Computed values

Crystal	System	Theory	Remark	Result
Zn-Zr co-doped wurtzite AlN with 16.7% Zn and 16.7% Zr on the cation sites	(0001) film, ε_xx = ε_yy = -3%, single SQS cell (Al32Zn8Zr8N48), lowest unconstrained switching pathway found, 48 f.u. switched	DFT-LDA	not checked against measurements	energy barrier for polarization reversal 64.4 meV per formula unit
Mg-Zr co-doped wurtzite AlN with 16.7% Mg and 16.7% Zr on the cation sites	(0001) film, ε_xx = ε_yy = 0%, single SQS cell (Al32Mg8Zr8N48), lowest unconstrained switching pathway found, 48 f.u. switched	HSE06 on r2SCAN+rVV10 geometries	not checked against measurements	energy barrier for polarization reversal 58.5 meV per formula unit
polar orthorhombic (Pca21) HfO2 with La on 6.25% of the cation sites and compensating vacancies on 1.56% of the O sites	(111) film at 0% biaxial strain, one quasi-random Hf30La2O63 cell, uniform polarization reversal through the tetragonal structure	r2SCAN meta-GGA	not checked against measurements; the tetragonal structure is distorted	energy barrier for polarization reversal 69.7 meV per formula unit; energy of the switched state relative to the initial state, with the dopant sites unchanged 46.3 meV per formula unit; P_s along c (ΔP/2) 46.0 μC cm⁻²
polar orthorhombic (Pca21) ZrO2 with Lu on 6.25% of the cation sites and compensating vacancies on 1.56% of the O sites	(001) film at +2% biaxial strain, one quasi-random Zr30Lu2O63 cell, lowest unconstrained path found for polarization reversal in 32 formula units	r2SCAN+rVV10	not checked against measurements; the path passes a structure below both polar states	energy barrier for polarization reversal 12.6 meV per formula unit
ferroelectric orthorhombic (Pca2_1) ZrO2 with 3.12% uncompensated oxygen vacancies (per O site)	(001) film at +2% biaxial strain, Zr32O62 cell, lowest unconstrained path found for polarization reversal in 32 formula units	DFT-LDA	not checked against measurements; the path passes a structure below both polar states; a path that begins at a vacancy wasn't tried	energy barrier for polarization reversal 25.3 meV per formula unit
polar orthorhombic HfO2 (Pca2₁) with N on 3.12% of anion sites, charge-compensated by vacancies on 1.56% of O sites	Hf32O61N2 supercell of a (111) film at 0% biaxial strain, uniform switching path through the tetragonal structure	DFT-LDA	not checked against measurements	energy barrier for polarization reversal 63.9 meV per formula unit; energy of the switched state relative to the initial state, with the dopant sites unchanged 14.7 meV per formula unit; P_s along c (ΔP/2) 52.6 μC cm⁻²
Be-doped polar orthorhombic ZrO2 (Pca2₁) with Be on 3.12% of cation sites and charge-compensating vacancies on 1.56% of O sites	uniform cation-plane-crossing switching path through Pbcm (oxygen crosses), (111) film, ε_biax = 0%, one quasirandom Zr31BeO63 cell	HSE06 on r2SCAN+rVV10 geometries	not checked against measurements	energy barrier for polarization reversal 176.7 meV per formula unit
polar orthorhombic (Pca21) HfO2 with Gd on 6.25% of the cation sites and compensating vacancies on 1.56% of the O sites	(111) film at -1% biaxial strain, one quasi-random Hf30Gd2O63 cell, uniform polarization reversal with the polar and spacer layers swapping roles	DFT (PBEsol)	not checked against measurements	energy barrier for polarization reversal 61.9 meV per formula unit; energy of the switched state relative to the initial state, with the dopant sites unchanged 19.2 meV per formula unit; P_s along c (ΔP/2) 51.7 μC cm⁻²